1. HfS2 (P-3m1) with Br on 5.56% of the S sites (1.7×10²¹ cm⁻³), bulk layered crystal, periodic array of neutral dopants, at the undoped r2SCAN+rVV10 lattice, no spin-orbit coupling: TASK on r2SCAN+rVV10 geometries (remark: not checked against measurements) E_F − E_C (undoped host with the same number of electrons in jellium) 0.189 eV
2. Ir substituting for Nb in amorphous NbN, avg. over sites: r²SCAN (remark: not checked against measurements; a learned potential made the glass; some hops end in hardly any well; some hops don't start from their lowest state; sites were chosen for an easy hop of the host's atom) activation energy offset from niobium self-diffusion by vacancy hopping (migration energy difference minus vacancy binding energy) 0.54 eV
3. aqueous conversion of [Hf(C8H4O4)(OH)2(H2O)3] (distorted pentagonal bipyramidal, singlet, ligand bound by 2 carboxyl O) to [Hf(C8H5O4)(OH)3(H2O)2] (octahedral, singlet, ligand bound by 1 carboxyl O, protonated at carboxyl O), balanced by liquid water; ligand, in any protonation state: phthalate: ωB97M-V/SMD//B3LYP-D4 with no outer waters (remark: not checked against measurements) ΔG°(25 °C) 1.6 kJ mol⁻¹
4. oxygen vacancy near the interface between a HfO₂/SiO₂ stack and Si₀.₅Ge₀.₅(001) strained to the silicon lattice, 0.3 Å into the Si0.5Ge0.5 from interface 1, the upper (001) face of Si0.5Ge0.5 against SiO2, total charge 0, reaction: Si-Si + H2O → Si-OH + H-Si: HISS (remark: one path at one site in one model; not checked against measurements) back-reaction barrier, E_b,rev 1.84 eV
5. N₃Nb₄ in No. 139, Y dissolved, rich limits from the elemental reference phases or the onset of spontaneous vacancy formation, neglecting secondary compound phases: r²SCAN (remark: this method missed its lab check) Nb-rich equilibrium activation enthalpy of diffusion via V_Nb, with its most stable site as the zero of energy 5.46 eV, equilibrium activation energy for diffusion by the Nb vacancy mechanism, relative to its most stable site (N-rich limit) 3.83 eV
6. the aqueous oxidation of the Si-H bond of SiF3-H by H2O2 with HF, 3 further explicit waters, etchant at 1 mol/L, its parts already together, multistep oxidation: ωB97M-V/C-PCM//B3LYP-D4 (remark: this method missed its lab check) Gibbs free energy of activation ΔG‡ at 25 °C for the greatest climb from the reactants or any previously reached minimum 85.3 kJ mol⁻¹, log10 of the Eyring rate constant per bond (s⁻¹) at 25 °C and 1 M preassociated etchant -2.1
7. amorphous GaZnO_x (Ga/Zn = 2/1), O atom (bonded to 2 Ga and 1 Zn; 3.16 Å from the defect) at an O vacancy (charge +2; the missing O was bonded to 2 Ga and 1 Zn; nearest metals Ga at 2.0 Å, Ga at 2.4 Å, Zn at 2.9 Å, Ga at 3.0 Å and Zn at 3.7 Å): r²SCAN (remark: not checked against measurements; a learned potential made the glass; includes a lasting rearrangement of the glass; without the cell's charged background, about 0.2 eV higher per unit of positive charge; with the core hole its sign may differ) O 1s binding energy shift in the initial-state approximation, relative to the O mean in the pristine film 0.22 eV, initial-state oxygen 1s core-electron binding energy minus that of the same atom without the defect 0.48 eV
8. SiO₂(101) (α-cristobalite) with a surface F density of 4.9 nm⁻², one impact of a neutral 50 eV Ar atom, θ = 0°, impact point 0.1 Å from the uppermost Si atom, impact parameter 0.72 Å to an F at +1.3 Å and 0.10 Å to an Si at −0.1 Å relative to the top, T_s = 0 K, at the instant of maximum projectile force: PBEsol on r2SCAN geometries (remark: not checked against measurements; one trajectory, not a mean) P.E. w.r.t. the resting slab and a non-interacting projectile 13.65 eV
9. zinc-blende gallium arsenide, complex formed by a Si substitutional on As and a Si substitutional on As, charge 0, atom: As with 4 Ga at 2.43 to 2.47 Å, 4.0 Å from the defect: r²SCAN (remark: the ground state's spin is unsure) ground-state Bader charge of As -0.66 e, Δq_Bader(As) relative to the pristine bulk 0.01 e
10. reaction Rh(hfac)(CO)2* → Rh(CO)2* + hfac* on Rh(211) precovered with 10.1 H per nm², 1.78 nm² cell, hfac: hexafluoroacetylacetonate: optB88-vdW//rev-vdW-DF2 (remark: the same calculation in rev-vdW-DF2 missed its lab check on clean surfaces' barriers; the barrier may be far too high, as the path may not begin at the reactant's lowest pose; DFT didn't follow the whole path; it binds differently on the clean surface; the clean surface's value is doubtful) change in apparent activation energy relative to the clean surface, both measured from the gas phase 1.63 eV
11. monoclinic zirconia, complex formed by an O vacancy defect and an Al substitutional on Zr, charge +2, spin 1/2, on the O site with 3 Zr at a mean 2.09 Å, about C1 symmetry, nucleus: O with 3 Zr at 2.07 to 2.16 Å, 2.76 Å from the atom with the most spin: DD-PBE0 on HSE06 geometries isotropic ¹⁷O hyperfine constant A_iso -5.83 MHz, ¹⁷O dipolar hyperfine coupling T (A∥ = a_iso + 2T) -3.70 MHz, oxygen-17 quadrupole coupling constant (QCC) -0.86 MHz, atomic spin population (Voronoi partitioning) 0.020 electrons
12. rutile titanium dioxide, Cr substitutional on Ti, charge +1, spin 1/2, about C1 symmetry, nucleus: O with 1 Cr at 1.90 Å and 2 Ti at 1.92 to 2.07 Å, 1.9 Å from the atom with the most spin: HSE smallest-magnitude principal value of the ¹⁷O hyperfine tensor 5.93 MHz, intermediate-magnitude principal value of the ¹⁷O hyperfine tensor -8.00 MHz, principal component of A(¹⁷O) with the largest absolute value 12.8 MHz, core-polarisation term of the isotropic ¹⁷O HFCC -1.21 MHz
13. otherwise bare GaSb(110), reaction PH2* → PH* + H* (decomposition of an adsorbed fragment; the group's H moves to a surface Sb atom that is three or more bonds from its site, and its P atom bonds to a surface Ga atom that is two bonds from its site) at two bonded surface atoms (Ga-PH2 and Sb-H), 1.58 nm² surface cell: transition-state theory on HSE06-D3(BJ)//r2SCAN+rVV10 (remark: r2SCAN+rVV10 missed its lab check on barriers; the surface rearranged as it relaxed) log10 of the rate coefficient for crossing the barrier, in s⁻¹, at 400 °C -1.1, log10 of the rate coefficient for crossing the barrier, in s⁻¹, at 550 °C 1.3, log10 of the rate coefficient for crossing the barrier, in s⁻¹, at 700 °C 2.9
14. copper in No. 225, cobalt atoms randomly occupying copper lattice sites, defect-to-lattice-site ratio 2.9:100, initial spin moments aligned parallel: r2SCAN on PBEsol geometries (remark: a cell was relaxed with other moments than it ended with; this functional tends to overestimate metals' moments) average magnitude of the atomic magnetic moments 0.05 Bohr magnetons, maximum absolute atomic magnetic moment 1.84 Bohr magnetons
15. La segregant at the N-terminated Cu(111)/TiN(111) coincidence interface, area per solute 0.66 nm², supercell with 4:3 surface cells, rotation angle 30°, in-plane strains in TiN of -2.4% and -2.4%: r²SCAN (remark: not checked against measurements; an idealized interface, with no sites tried inside the TiN; may depend strongly on the coverage; the two sides sheared, so it depends on the coverage) solute segregation energy to the free Cu fracture surface relative to a substitutional site in bulk Cu (negative if bound) -3.28 eV
16. reaction HCl* → Cl* + H* on Si-terminated MnP-type RhSi(011) (axes b < a < c) precovered with 8.8 Cl per nm², surface cell area 1.58 nm²: harmonic transition-state theory on optB88-vdW//rev-vdW-DF2 (remark: the same calculation in rev-vdW-DF2 missed its lab check on clean surfaces' barriers; the saddle has no imaginary mode on a rigid slab; any barrier to entering the layer is left out) log10 of the reactive sticking coefficient at 300 °C, neglecting site blocking by the layer -5.9
17. zircon (ZrSiO₄), complex formed by an interstitial H atom and a P substitutional on Si, charge 0, Cs symmetry, local vibrational mode: the 4th highest of 5, in a phonon gap: r²SCAN (remark: its lab check passed, but had no case like this) ν_harm 821 1/cm, harmonic frequency with the defect's H replaced by D 775 1/cm
18. bare Ru(0001) substrate, ordered monolayer of the alcohol C10H5F17O (R-OH → RO* + ½ H2, R = 1H,1H,2H,2H-perfluorodecyl), 3.17 molecules per square nanometre, with 2 in the computational cell: optB88-vdW on rev-vdW-DF2 geometries (remark: this kind of calculation missed its lab check; such changes were mostly too negative; noisy by about 0.05 eV) work function shift relative to the uncoated surface 0.07 eV
19. gaseous SiH(SiH3)2, name: hydridobis(silyl)silicon: binary-encounter-Bethe (BEB) theory on G0W0 levels//ωB97X-D3(BJ) (remark: not checked against measurements) electron kinetic energy at the ionisation cross-section peak (E_peak) 56 eV
20. adsorbed RhCl on RhAl(110) (mixed Al/Rh termination, CH precoverage 7.9 nm⁻²), surface cell area 1.01 nm²: rev-vdW-DF2 (remark: this method missed its lab check on clean surfaces; the surface itself rearranges; the search may have missed a lower arrangement of the layer) formation energy E_f with respect to solid rhodium and gaseous HCl and H₂ -1.19 eV, change in adsorption energy relative to the clean surface (positive = weaker binding) -1.04 eV
21. 4H-SiC in P63mc, Cl on C's site next to Sc on Si's site, in its lowest form at each charge: HSE (remark: not checked against measurements) P_min (q = 0), lowest principal value of the elastic dipole tensor P_ij (P > 0 for expansion) 16.2 eV, median of the three elastic dipole tensor eigenvalues for the defect with charge 0 (positive when the crystal tends to expand) 35.5 eV, P_1 in the 0 charge state (elastic dipole principal values ordered P_1 ≥ P_2 ≥ P_3, positive for dilatation of the crystal) 39.1 eV
22. Ir(111)-(2×2)-O (0.25 ML O in fcc hollows) with 23.6 F per nm² adsorbed, removal of one surface atom as IrF6(g), 1.02 nm² surface cell: r2SCAN+rVV10 (remark: not checked against measurements; a rebuilt layer, which a real surface needn't reach; an upper bound) energy required for removal at the least strongly held site found, any ligands being taken from the surface 1.96 eV
23. Al₃Ru₂ in No. 139, Mg substitutional on Al, energetically preferred site among the inequivalent ones: r²SCAN (remark: not checked against measurements) defect formation energy of dissolved Mg, chemical potentials fixed by bulk Mg and bulk Al 1.45 eV
24. SiO₂ on Si₀.₇₅Ge₀.₂₅(001) with the in-plane lattice parameter of the Si₀.₇₅Ge₀.₂₅ fixed to that of Si, Si dangling bond (backed by two Si and one Ge, a model of the Pb1 centre) with P in place of the Si near the interface, d_int = 1.0 Å (in Si₀.₇₅Ge₀.₂₅, from interface #1): HSE (remark: one site in one model; not checked against measurements) passivation reaction energy (negative if exothermic) exchanging atoms with black P and Si (Fermi level at mid-gap of Si0.75Ge0.25) -1.51 eV